Computed values

With PBEsol, we obtain for B2 AlCo in Pm-3m (remark: doubtful: the cell and its end members may not have kept one structure) a ΔE_mix vs. Fm-3m Al and Fm-3m Co of -639.3 meV per atom.